Task: estimate the RPBE on rescaled r²SCAN geometries result for a self-supporting film (orientation (110), thickness 0.67 nm) of W [Im$\bar{3}$m, #229] (3 monolayers, 300 K, transport along [001]) (remark: not checked against measurements).
Answer: Sharvin conductance per width G$_{Sh}$/W at a Fermi-level offset of -0.2 eV 13.8 G₀/nm, Sharvin conductance per width G$_{Sh}$/W at a Fermi-level offset of -0.1 eV 12.8 G₀/nm, Sharvin conductance per width G$_{Sh}$/W at a Fermi-level offset of +0.1 eV 10.8 G₀/nm and Sharvin conductance per width G$_{Sh}$/W at a Fermi-level offset of +0.2 eV 10.8 G₀/nm

Q: What does r2SCAN give for a self-supporting film (orientation (110), thickness 0.46 nm) of titanium silicide (TiSi$_{2}$) [Cmcm, #63] (atomic layers: 8, termination: Si on both faces, as-cut spacing to next Si layer: 0.40 Å, temperature: 300 K, transport direction: [1$\bar{1}$0]) (remark: not checked against measurements)?
A: The ballistic conductance per unit width G/W is 3.75 G₀/nm, the ballistic conductance per unit cross-sectional area is 0.638 ×10¹⁵ S/m², the per-area ballistic conductance ratio (G/A)/(G/A)_bulk is 2.68 and the σ/σ$_{bulk}$ (same constant τ) is 2.73.

Q: What does PBEsol + non-self-consistent spin-orbit coupling on rescaled r²SCAN geometries give for a free-standing 1.43 nm thick (111) film of Au [Fm-3m] (6 atomic layers, 300 K, current along [10-1]) (remark: not checked against measurements)?
A: The Sharvin conductance per width G$_{Sh}$/W at a Fermi-level offset of -0.2 eV is 16.5 G₀/nm, the Sharvin conductance per width G$_{Sh}$/W at a Fermi-level offset of -0.1 eV is 16.8 G₀/nm, the Sharvin conductance per width G$_{Sh}$/W at a Fermi-level offset of +0.1 eV is 17.2 G₀/nm and the Sharvin conductance per width G$_{Sh}$/W at a Fermi-level offset of +0.2 eV is 17.7 G₀/nm.

Q: What does PBEsol on rescaled r²SCAN geometries give for a self-supporting film (orientation (110), thickness 1.77 nm) of Ir [Fm$\bar{3}$m, #225] (13 monolayers, 300 K, transport along [1$\bar{1}$0]) (remark: not checked against measurements)?
A: The ballistic conductance per unit width G/W is 34.0 G₀/nm, the ballistic conductance per unit cross-sectional area is 1.50 ×10¹⁵ S/m², the per-area ballistic conductance ratio (G/A)/(G/A)_bulk is 0.732 and the σ/σ$_{bulk}$ (same constant τ) is 0.556.

Q: What does r²SCAN on rescaled PBEsol geometries give for a self-supporting film (orientation (110), thickness 0.4 nm) of Co-Al compound CoAl [Pm$\bar{3}$m, #221] (2 monolayers, 300 K, transport along [001]) (remark: not checked against measurements; functionals differ widely on its moments)?
A: The Sharvin conductance per width G$_{Sh}$/W at a Fermi-level offset of -0.2 eV is 8.18 G₀/nm, the Sharvin conductance per width G$_{Sh}$/W at a Fermi-level offset of -0.1 eV is 8.02 G₀/nm, the Sharvin conductance per width G$_{Sh}$/W at a Fermi-level offset of +0.1 eV is 7.80 G₀/nm and the Sharvin conductance per width G$_{Sh}$/W at a Fermi-level offset of +0.2 eV is 7.30 G₀/nm.

Task: estimate the r2SCAN result for a self-supporting film (orientation (100), thickness 1.1 nm) of Mo [Im$\bar{3}$m, #229] (slab of 7 atomic layers, ordered H adlayer (10.1 atoms/nm²) on the top surface, 300 K, transport along [001]) (remark: not checked against measurements).
Answer: ballistic conductance per unit width G/W 12.9 G₀/nm, ballistic conductance per unit cross-sectional area 0.907 ×10¹⁵ S/m², per-area ballistic conductance ratio (G/A)/(G/A)_bulk 0.737 and σ/σ$_{bulk}$ (same constant τ) 0.396

Task: estimate the RPBE on rescaled r²SCAN geometries result for a self-supporting film (orientation (110), thickness 1.14 nm) of tungsten silicide (WSi$_{2}$) [I4/mmm, #139] (5 monolayers, 300 K, transport along [1$\bar{1}$0]) (remark: not checked against measurements).
Answer: Sharvin conductance per width G$_{Sh}$/W at a Fermi-level offset of -0.2 eV 8.02 G₀/nm, Sharvin conductance per width G$_{Sh}$/W at a Fermi-level offset of -0.1 eV 7.52 G₀/nm, Sharvin conductance per width G$_{Sh}$/W at a Fermi-level offset of +0.1 eV 7.66 G₀/nm and Sharvin conductance per width G$_{Sh}$/W at a Fermi-level offset of +0.2 eV 7.74 G₀/nm

Task: estimate the r2SCAN result for a free-standing 1.41 nm thick (110) film of CuAl2 [I4/mcm] (13 atomic layers, both faces Al-terminated and cut 1.35 Å above the next Al layer, 300 K, current along [001]) (remark: not checked against measurements).
Answer: ballistic conductance per unit width G/W 14.2 G₀/nm, ballistic conductance per unit cross-sectional area 0.781 ×10¹⁵ S/m², per-area ballistic conductance ratio (G/A)/(G/A)_bulk 0.701 and σ/σ$_{bulk}$ (same constant τ) 0.538

Task: estimate the PBEsol on rescaled r²SCAN geometries result for a free-standing 1.11 nm thick (001) film of NiSi [Pnma] (16 atomic layers, both faces Si-terminated and cut 0.59 Å above the next Ni layer, 300 K, current along [010]) (remark: not checked against measurements).
Answer: ballistic conductance per unit width G/W 7.59 G₀/nm, ballistic conductance per unit cross-sectional area 0.529 ×10¹⁵ S/m², per-area ballistic conductance ratio (G/A)/(G/A)_bulk 0.916 and σ/σ$_{bulk}$ (same constant τ) 0.679

Q: What does PBEsol give for a self-supporting film (orientation (111), thickness 1.36 nm) of Pt [Fm$\bar{3}$m, #225] (6 monolayers, 300 K, transport along [1$\bar{2}$1]) (remark: not checked against measurements)?
A: The ballistic conductance per unit width G/W is 30.9 G₀/nm, the ballistic conductance per unit cross-sectional area is 1.76 ×10¹⁵ S/m², the per-area ballistic conductance ratio (G/A)/(G/A)_bulk is 0.814 and the σ/σ$_{bulk}$ (same constant τ) is 0.729.

Task: estimate the RPBE on rescaled r²SCAN geometries result for a self-supporting film (orientation (111), thickness 1.84 nm) of cobalt silicide (CoSi$_{2}$) [Fm$\bar{3}$m, #225] (18 atomic planes, both sides ending in Si 0.77 Å above the adjacent Co plane as cut, ordered F overlayer adsorbed on the upper side at 8.2 atoms nm⁻², current in the [10$\bar{1}$] direction at 300 K) (remark: not checked against measurements; partly reconstructed from the ideal cut).
Answer: Sharvin conductance per width G$_{Sh}$/W at a Fermi-level offset of -0.2 eV 17.5 G₀/nm, Sharvin conductance per width G$_{Sh}$/W at a Fermi-level offset of -0.1 eV 16.9 G₀/nm, Sharvin conductance per width G$_{Sh}$/W at a Fermi-level offset of +0.1 eV 15.3 G₀/nm and Sharvin conductance per width G$_{Sh}$/W at a Fermi-level offset of +0.2 eV 14.0 G₀/nm

Task: estimate the r2SCAN result for a self-supporting film (orientation (111), thickness 0.62 nm) of Cu [Fm$\bar{3}$m, #225] (slab of 3 atomic layers, ordered F adlayer (9 atoms/nm²) on the top surface, 300 K, transport along [10$\bar{1}$]) (remark: not checked against measurements).
Answer: Sharvin conductance per width G$_{Sh}$/W at a Fermi-level offset of -0.2 eV 6.07 G₀/nm, Sharvin conductance per width G$_{Sh}$/W at a Fermi-level offset of -0.1 eV 6.17 G₀/nm, Sharvin conductance per width G$_{Sh}$/W at a Fermi-level offset of +0.1 eV 6.24 G₀/nm and Sharvin conductance per width G$_{Sh}$/W at a Fermi-level offset of +0.2 eV 6.23 G₀/nm

Task: estimate the PBEsol on rescaled r²SCAN geometries result for a free-standing 0.84 nm thick (10-10) film of MoP [P-6m2] (6 atomic layers, unlike faces with the top one P-terminated, with 9.7 H atoms/nm² adsorbed in an ordered layer on the top face, 300 K, current along [0001]) (remark: not checked against measurements).
Answer: ballistic conductance per unit width G/W 8.14 G₀/nm, ballistic conductance per unit cross-sectional area 0.756 ×10¹⁵ S/m², per-area ballistic conductance ratio (G/A)/(G/A)_bulk 0.997, σ/σ$_{bulk}$ (same constant τ) 0.535 and ballistic conductance normalised by that of the bare film for the same transport direction 0.939

Q: What does r2SCAN give for a self-supporting film (orientation (110), thickness 0.63 nm) of Ru-Al compound RuAl [Pm$\bar{3}$m, #221] (slab of 3 atomic layers, ordered H adlayer (7.9 atoms/nm²) on the top surface, 300 K, transport along [1$\bar{1}$0]) (remark: not checked against measurements; magnetic here, unlike the bulk, perhaps spuriously; functionals differ widely on its moments)?
A: The ballistic conductance per unit width G/W is 5.63 G₀/nm, the ballistic conductance per unit cross-sectional area is 0.689 ×10¹⁵ S/m², the per-area ballistic conductance ratio (G/A)/(G/A)_bulk is 0.506, the σ/σ$_{bulk}$ (same constant τ) is 0.442, the relative contribution of the majority spin channel to the total ballistic conductance is 51 % and the ballistic conductance normalised by that of the bare film for the same transport direction is 0.803.

Q: What does PBEsol on rescaled r²SCAN geometries give for a self-supporting film (orientation (112), thickness 0.65 nm) of tantalum phosphide (TaP) [I4$_{1}$md, #109] ([1$\bar{1}$0] transport at 300 K, 6 atomic planes, top and bottom surfaces differ, upper one terminated by Ta) (remark: not checked against measurements; functionals differ widely on its moments)?
A: The ballistic conductance per unit width G/W is 3.55 G₀/nm, the ballistic conductance per unit cross-sectional area is 0.425 ×10¹⁵ S/m², the per-area ballistic conductance ratio (G/A)/(G/A)_bulk is 7.83 and the σ/σ$_{bulk}$ (same constant τ) is 3.34.

Task: estimate the r2SCAN result for a self-supporting film (orientation (110), thickness 1.13 nm) of molybdenum silicide (MoSi$_{2}$) [I4/mmm, #139] (5 monolayers, 300 K, transport along [1$\bar{1}$$\bar{1}$]) (remark: not checked against measurements).
Answer: Sharvin conductance per width G$_{Sh}$/W at a Fermi-level offset of -0.2 eV 5.34 G₀/nm, Sharvin conductance per width G$_{Sh}$/W at a Fermi-level offset of -0.1 eV 4.87 G₀/nm, Sharvin conductance per width G$_{Sh}$/W at a Fermi-level offset of +0.1 eV 4.94 G₀/nm and Sharvin conductance per width G$_{Sh}$/W at a Fermi-level offset of +0.2 eV 5.92 G₀/nm

Q: What does PBEsol + non-self-consistent spin-orbit coupling on rescaled r²SCAN geometries give for a free-standing 0.48 nm thick (111) film of Ta [Im-3m] (5 atomic layers, 300 K, current along [1-21]) (remark: not checked against measurements; functionals differ widely on its moments)?
A: The Sharvin conductance per width G$_{Sh}$/W at a Fermi-level offset of -0.2 eV is 4.30 G₀/nm, the Sharvin conductance per width G$_{Sh}$/W at a Fermi-level offset of -0.1 eV is 3.99 G₀/nm, the Sharvin conductance per width G$_{Sh}$/W at a Fermi-level offset of +0.1 eV is 4.85 G₀/nm and the Sharvin conductance per width G$_{Sh}$/W at a Fermi-level offset of +0.2 eV is 4.91 G₀/nm.

Q: What does PBEsol on rescaled r²SCAN geometries give for a self-supporting film (orientation (0001), thickness 0.64 nm) of Ru [P6$_{3}$/mmc, #194] (slab of 3 atomic layers, ordered O adlayer (7.9 atoms/nm²) on the top surface, 300 K, transport along [11$\bar{2}$0]) (remark: not checked against measurements)?
A: The Sharvin conductance per width G$_{Sh}$/W at a Fermi-level offset of -0.2 eV is 9.64 G₀/nm, the Sharvin conductance per width G$_{Sh}$/W at a Fermi-level offset of -0.1 eV is 10.1 G₀/nm, the Sharvin conductance per width G$_{Sh}$/W at a Fermi-level offset of +0.1 eV is 10.7 G₀/nm and the Sharvin conductance per width G$_{Sh}$/W at a Fermi-level offset of +0.2 eV is 9.47 G₀/nm.

Q: What does r2SCAN give for a self-supporting film (orientation (0001), thickness 2.41 nm) of tungsten carbide (WC) [P$\bar{6}$m2, #187] (17 atomic layers, W-terminated on both sides, T = 300 K, transport along [1$\bar{1}$00]) (remark: not checked against measurements)?
A: The ballistic conductance per unit width G/W is 9.50 G₀/nm, the ballistic conductance per unit cross-sectional area is 0.305 ×10¹⁵ S/m², the per-area ballistic conductance ratio (G/A)/(G/A)_bulk is 1.15 and the σ/σ$_{bulk}$ (same constant τ) is 1.14.

Q: What does RPBE on rescaled r²SCAN geometries give for a free-standing 0.85 nm thick (110) film of IrAl [Pm-3m] (4 atomic layers, 300 K, current along [001]) (remark: not checked against measurements)?
A: The ballistic conductance per unit width G/W is 9.17 G₀/nm, the ballistic conductance per unit cross-sectional area is 0.829 ×10¹⁵ S/m², the per-area ballistic conductance ratio (G/A)/(G/A)_bulk is 2.40 and the σ/σ$_{bulk}$ (same constant τ) is 2.10.

Q: What does PBEsol + non-self-consistent spin-orbit coupling on rescaled r²SCAN geometries give for a self-supporting film (orientation (110), thickness 0.84 nm) of Rh-Al compound RhAl [Pm$\bar{3}$m, #221] (4 monolayers, 300 K, transport along [001]) (remark: not checked against measurements)?
A: The Sharvin conductance per width G$_{Sh}$/W at a Fermi-level offset of -0.2 eV is 7.80 G₀/nm, the Sharvin conductance per width G$_{Sh}$/W at a Fermi-level offset of -0.1 eV is 7.96 G₀/nm, the Sharvin conductance per width G$_{Sh}$/W at a Fermi-level offset of +0.1 eV is 7.70 G₀/nm and the Sharvin conductance per width G$_{Sh}$/W at a Fermi-level offset of +0.2 eV is 7.68 G₀/nm.

Q: What does PBEsol + non-self-consistent spin-orbit coupling on rescaled r²SCAN geometries give for a self-supporting film (orientation (111), thickness 0.47 nm) of Ag [Fm$\bar{3}$m, #225] (2 monolayers, 300 K, transport along [10$\bar{1}$]) (remark: not checked against measurements)?
A: The ballistic conductance per unit width G/W is 6.05 G₀/nm, the ballistic conductance per unit cross-sectional area is 1.00 ×10¹⁵ S/m², the per-area ballistic conductance ratio (G/A)/(G/A)_bulk is 1.08 and the σ/σ$_{bulk}$ (same constant τ) is 1.05.

Q: What does r2SCAN give for a free-standing 0.43 nm thick (100) film of NiAl [Pm-3m] (3 atomic layers, both faces Al-terminated, 300 K, current along [010]) (remark: not checked against measurements)?
A: The Sharvin conductance per width G$_{Sh}$/W at a Fermi-level offset of -0.2 eV is 7.36 G₀/nm, the Sharvin conductance per width G$_{Sh}$/W at a Fermi-level offset of -0.1 eV is 8.05 G₀/nm, the Sharvin conductance per width G$_{Sh}$/W at a Fermi-level offset of +0.1 eV is 8.65 G₀/nm and the Sharvin conductance per width G$_{Sh}$/W at a Fermi-level offset of +0.2 eV is 8.84 G₀/nm.

Q: What does PBEsol on rescaled r²SCAN geometries give for a free-standing 1.76 nm thick (111) film of Rh [Fm-3m] (8 atomic layers, with 8 O atoms/nm² adsorbed in an ordered layer on the top face, 300 K, current along [1-21]) (remark: not checked against measurements; functionals differ widely on its moments)?
A: The Sharvin conductance per width G$_{Sh}$/W at a Fermi-level offset of -0.2 eV is 37.0 G₀/nm, the Sharvin conductance per width G$_{Sh}$/W at a Fermi-level offset of -0.1 eV is 36.4 G₀/nm, the Sharvin conductance per width G$_{Sh}$/W at a Fermi-level offset of +0.1 eV is 35.3 G₀/nm and the Sharvin conductance per width G$_{Sh}$/W at a Fermi-level offset of +0.2 eV is 34.0 G₀/nm.